Zr5ZnSb3 [P63/mcm] was studied in DFT-r2SCAN, where its cell volume per atom equals 21.0 A^3/atom. Cu2CdSnTe3S (010) [Cm] was studied in r2SCAN+rVV10, where its surface energy per unit area equals 0.58 J m⁻². Within DFT-r2SCAN, V2IrC (10-10) [P63/mmc] is found to have a surface energy per unit area of 2.56 J m⁻². Within DFT-r2SCAN, AgCrSe2 [R3m] is found to have a density ρ of 6.23 g/cm3, a formation energy with respect to competing phases of -10 meV per atom and a cohesive energy (E_coh) of 3.43 eV atom⁻¹.